When MnNiCl2I2 (Cm, monoclinic) (+1.6% uniaxial strain along [001]) is calculated with rev-vdW-DF2, the maximum distance from Mn to its first-shell neighbors is 2.528 Å and the average strain perpendicular to the loading direction is -0.429 %. We ran PBEsol on Fe2Co2Ni (R3m, rhombohedral) and found that its degree of spin polarisation around E_F is -38.57 % and its highest spin moment of any atom is 2.409 μ_B. We ran MACE-MPA-0 (machine-learned potential) on Ni9Ga3C (P4/mmm, tetragonal) and found that its ΔE_f is -0.23 eV/atom. We ran PBEsol on HfZr3O8 (I-42m, tetragonal) and found that its softest optical mode frequency at q = 0 (negative if unstable) is 83.88 1/cm.